First-principles data

[CCSD(T)//ωB97X-D3(BJ)] gas-phase dissociation BMe2F → BMeF + CH3 (remark: not checked against measurements): BDE at 0 K = 4.50 eV
[RPBE] adsorbed Pd cluster of size n = 5 on Ru(0001), lowest-energy structure found, unreacted with the surface (remark: the same calculation in r2SCAN+rVV10 missed its lab check; a larger cell may hold a lower, longer shape): single-atom removal energy, referenced to an isolated adatom on the surface = 0.33 eV
[LAK on r2SCAN geometries] amorphous InGaZnO4, In atom (bonded to 6 O; to 5 O without the defect; 2.95 Å from the defect) at interstitial H (charge -1; as a hydroxyl; nearest metals Zn at 2.5 Å, Zn at 2.5 Å, Ga at 2.7 Å, In at 2.9 Å and Ga at 3.0 Å) (remark: such values missed their lab check, which had only other elements; a learned potential made the glass; it may ionize in a larger cell; metals trap two of the electrons, and in HSE06 such forms are almost never as stable as charge +1): ¹¹⁵In quadrupolar coupling constant C_Q = -218 MHz
[r2SCAN ΔSCF on r2SCAN+rVV10 geometries] bare RuAl(110) surface, N atom (in C4H12N2Si; bonded to 2 C and Si, and to Al of the surface) of reacted SiH2(NMe2)2 (split into C4H12N2Si (on Al and Ru) and 2 × H (on Ru)), coverage = 1.00/nm2 (remark: not checked against measurements; other products may be lower): core-level N 1s binding-energy shift (relative to N bonded to 2 C and Si in gaseous SiH2(NMe2)2, after adding the adsorbate-free surface's work function) = -0.62 eV, initial-state part of the N 1s shift (relative to N bonded to 2 C and Si in gaseous SiH2(NMe2)2, after adding the adsorbate-free surface's work function) = 1.88 eV, final-state (screening) part of the N 1s shift (relative to N bonded to 2 C and Si in gaseous SiH2(NMe2)2, after adding the adsorbate-free surface's work function) = -2.50 eV
[PBEsol] Ga/F co-substituted polar orthorhombic ZrO2, Ga at 6.25% of the cation sublattice and F at 3.12% of the anion sublattice, all stresses relaxed to zero, one SQS model Zr30Ga2O62F2, homogeneous (not domain-wall) switching with polar and spacer layers swapped (remark: the same calculation in r2SCAN+rVV10 missed its lab check; real films switch at far lower fields): intrinsic coercive field from the maximum slope of the switching path, forward = 8.8 MV/cm, Ec,int from the path's maximum slope, backward direction = 4.1 MV/cm
[r2SCAN] gallium(III) arsenide, pair made of a missing As atom and the H interstitial, charge 0, atom: Ga with 3 As at 2.49 to 2.69 Å and 1 Ga at 2.79 Å, 2.0 Å from the defect (remark: the vacancy's electrons may be shared out unevenly): ground-state q_Bader(Ga) = 0.49 e, shift in the QTAIM atomic charge of Ga from its value in the defect-free crystal = -0.18 e
[r2SCAN+rVV10] MFM capacitor at 0 V (ferroelectric: tetragonal P4mm BaTiO3 (001), both electrodes: Pd (001)), 17 cation planes thick, ending in BaO, fcc Pd strained to fit the film, abrupt single-domain model, planes counted from the interface that the polarization points away from (remark: not checked against measurements): layer-resolved out-of-plane cation–anion polar shift (cation layer 1) = 0.25 Å, layer-resolved out-of-plane cation–anion polar shift (cation layer 2) = 0.09 Å, layer-resolved out-of-plane cation–anion polar shift (cation layer 3) = 0.13 Å, layer-resolved out-of-plane cation–anion polar shift (cation layer 4) = 0.12 Å, layer-resolved out-of-plane cation–anion polar shift (cation layer 5) = 0.11 Å, layer-resolved out-of-plane cation–anion polar shift (cation layer 6) = 0.13 Å
[HSE06 (partly with r2SCAN force constants) + T-matrix and Boltzmann transport] cubic boron monoarsenide [F-43m, #216], Ga on the B site, neutral, defect concentration 1 × 10²⁰ cm⁻³ (remark: the same calculation in r2SCAN missed its lab check): lattice thermal conductivity at 300 K with a boundary scattering length of 20 nm = 19.4 W/m-K, lattice thermal conductivity at 300 K with a boundary scattering length of 100 nm = 53.3 W/m-K, lattice thermal conductivity at 300 K with a boundary scattering length of 1000 nm = 110 W/m-K
[r2SCAN] boron nitride [F-43m, #216], under uniaxial tension along [111], all other stress components relaxed: true tensile stress σ at ε = 1% = 9.63 GPa, true tensile stress σ at ε = 2.5% = 22.7 GPa, true tensile stress σ at ε = 5% = 40.7 GPa, true tensile stress σ at ε = 7.5% = 52.8 GPa, true tensile stress σ at ε = 8.8% = 55.1 GPa, true tensile stress σ at ε = 9.5% = 55.7 GPa
[harmonic transition-state theory on rev-vdW-DF2] surface reaction AlH3(N(CH3)3)(ads) → AlH3(ads) + N(CH3)3(ads) on Al3Ta(110) with Al termination (remark: this method missed its lab check on barriers): log10 of the forward rate coefficient in s⁻¹ at 200 °C = 7.3, log10 of the forward rate coefficient in s⁻¹ at 300 °C = 8.3, log10 of the forward rate coefficient in s⁻¹ at 400 °C = 9.1, common logarithm of the rate constant of the back reaction in s⁻¹ per site, at 300 °C and unit coverages = 6.1, log10 of the reactive sticking coefficient at 300 °C = 0.0
[r2SCAN-D4//PBE0-D3(BJ)] gas-phase reaction [AlH2(OiPr)]2 → 2 AlH2(OiPr) (remark: not checked against measurements): dissociation enthalpy (T = 298 K) = 257.8 kJ/mol
[ωB97M-V/C-PCM//B3LYP-D4] the aqueous reaction H2O + Zn(OH)(OZn(OH)(H2O)2)(H2O)2 → Zn(OH)2(H2O)2 + Zn(OH)2(H2O)2, undissociated molecules at 1 mol/L in pure water, no explicit solvent (remark: checked against only a few measurements): change in Gibbs energy on reaction at 25 °C = 75.9 kJ/mol
[HSE06 ΔSCF on r2SCAN+rVV10 geometries] gaseous isopropoxodimethylindium (InMe2(OiPr)), C atom (bonded to H, O and 2 C), gas phase, single molecule (remark: its lab check passed, but lacked some of these elements): carbon 1s ionisation energy referred to the vacuum level and calibrated against one measured line = 291.36 eV, C 1s core-level shift with respect to C bound to 4 H atoms in gaseous CH4 = 0.52 eV
[r2SCAN] [1-10] symmetric tilt Σ51(117) GB in face-centred cubic Ag: r_void,max (void center to nearest nucleus) = 2.23 Å
[ωB97M-V//r2SCAN+rVV10] alpha-AlF3 (01-12) slab with one surplus AlF3 formula unit on the surface, reaction Al* + F* + Hhfac(g) → Al(hfac)* + HF(g) at the added Al atom (originally bonded to 5 F), simulation cell with a 1.92 nm² cross-section parallel to the surface (remark: not checked against measurements; a state may be metastable): ligand uptake energy (negative = exothermic) = -0.64 eV
[ωB97X-D3(BJ)] intermediate formed when TaI5 undergoes gas-phase ligand exchange with Al(CH3)2Cl to yield TaClI4 and Al(CH3)2I, singlet, with both the reactant and the product bonds: Al–I separation for the bond created by the reaction = 2.64 Å, bond order (Mayer) of the Al–I bond formed on going from reactants to products = 0.56
[transition-state theory on ωB97M-V//r2SCAN+rVV10] a-HfO2 slab with 6.7 surface OH per nm², reaction [C2H5S]* + Hf(NMe2)4 → NMe2* + [C2H5S]Hf(NMe2)3 (Hf(NMe2)4 = tetrakis(dimethylamido)hafnium) at a full inhibitor layer of ethanethiol (bound by EtSH + OH* → C2H5S* + H2O; 3.3 per nm²), 1.19 nm² supercell, gas pressure 10 Pa (remark: not checked against measurements; from a constrained structure, not a true saddle; in the adsorbed product the ligand only bridges to the surface; one patch of a glass that a learned potential made; the products lie above the transition state; with estimated vibrations): log₁₀ of the net reaction rate per surface site (s⁻¹) at 150 °C, side reactions ignored = -5.8, log₁₀ of the net reaction rate per surface site (s⁻¹) at 250 °C, side reactions ignored = -6.2, log₁₀ of the net reaction rate per surface site (s⁻¹) at 350 °C, side reactions ignored = -6.4
[scalar-relativistic LDA] an isolated pair of neutral Y and Pb atoms, lowest electronic state found, head-on collision, by centre-of-mass energy (remark: not checked against measurements; lacks spin-orbit coupling, which matters here): classical turning point at 1 eV = 2.117 Å, classical turning point at 3 eV = 2.012 Å, classical turning point at 10 eV = 1.809 Å, classical turning point at 30 eV = 1.560 Å, classical turning point at 100 eV = 1.254 Å
[harmonic transition-state theory on optB88-vdW//rev-vdW-DF2] surface reaction SiBrI3(a) → SiBrI2(a) + I(a) on the Si termination of hexagonal MoSi2(10-11) (remark: the same calculation in rev-vdW-DF2 missed its lab check on barriers): log10 of the forward rate coefficient in s⁻¹ at 200 °C = 7.9, log10 of the forward rate coefficient in s⁻¹ at 300 °C = 8.8, log10 of the forward rate coefficient in s⁻¹ at 400 °C = 9.5, log10 of the reactive sticking coefficient at 300 °C = -1.7
[HSE06 on r2SCAN+rVV10 geometries] substrate-free Hf0.5Zr0.5O2 film 8 cation layers thick, cut parallel to the (110) plane of the monoclinic P21/c crystal, layer-by-layer Hf/Zr alternation, 1 O-to-NH substitution(s) per surface in a 38 Å² cell (remark: this method missed its lab check; sensitive to the arrangement of H; the k-mesh can miss a band edge): ionisation energy from the bulk band edge (face with the higher vacuum level) = 6.53 eV, ionisation energy from the bulk band edge (face with the lower vacuum level) = 6.49 eV
[rev-vdW-DF2] Mo(CH2CHCH2)(CO)* fragmentation step giving Mo(CO)* + CH2CHCH2* on an Mo(321) slab (remark: this method missed its lab check): energy barrier for the surface reaction from the adsorbed initial state = 0.57 eV
[ωB97X-D3(BJ)] gaseous Zn(O2CH)⁻, singlet, rearranged, anion of: (formato)zinc: smallest Zn–O separation = 2.181 Å
[r2SCAN with semicore states] amorphous In-Ga mixed oxide with a molar In-to-Ga ratio of 3:1, In atom (bonded to 6 O at 2.15 to 2.31 Å), undefected host, quenched structure no. 4 (remark: such values missed their lab check, which had only other elements; a learned potential made the glass): ¹¹⁵In quadrupolar coupling constant C_Q = 157 MHz
[HISS] Si dangling bond back-bonded to one Ge, one O and one Si near the interface of HfO2/SiO2 on Si0.75Ge0.25(001) pseudomorphically strained to Si, 0.6 Å into the Si0.75Ge0.25 from interface 1, the upper (001) face of Si0.75Ge0.25 against SiO2, total charge 0, reaction: Si• + H2S → Si-SH + H (remark: one path at one site in one model; the released atom ends up bonded, not free; an end point may not be fully relaxed; the path dips below its end; not checked against measurements): final-state energy, EFS, with the bare neutral dangling bond and H2S in the gas phase as the energy zero = 1.04 eV